beta-Ga2O3, S-on-O substitution neighboring a Fe-on-Ga substitution, charge 0, spin 5/2, on the O site with 3 Ga at a mean 1.91 Å and the Ga site with 6 O at a mean 2.00 Å, about C1 symmetry, nucleus: Fe with 5 O at 1.94 to 2.15 Å and 1 S at 2.31 Å, part of the defect and with the most spin by PBEsol on HSE06 geometries (remark: transition-metal guests' couplings missed their lab check; the orbital term is left out, and may be large) → ⁵⁷Fe Fermi contact coupling -15.5 MHz, iron-57 axial hyperfine constant (A∥ − A_iso)/2 -0.44 MHz
hexagonal La2O3, Fe-on-La substitution, charge +1, spin 3, about Cs symmetry, nucleus: Fe with 4 O at 1.90 to 1.92 Å, part of the defect and with the most spin by r²SCAN on HSE06 geometries (remark: transition-metal guests' couplings missed their lab check; the orbital term is left out, and may be large) → ⁵⁷Fe Fermi contact coupling -9.95 MHz, iron-57 axial hyperfine constant (A∥ − A_iso)/2 -0.01 MHz
cubic Y2O3, Fe-on-Y substitution, charge 0, spin 5/2, on the Y site with 6 O at a mean 2.28 Å, about S6 symmetry, nucleus: Fe with 6 O at 2.12 to 2.13 Å, part of the defect and with the most spin by r²SCAN on HSE06 geometries (remark: transition-metal guests' couplings missed their lab check; the orbital term is left out, and may be large) → ⁵⁷Fe Fermi contact coupling -16.6 MHz, iron-57 axial hyperfine constant (A∥ − A_iso)/2 -0.09 MHz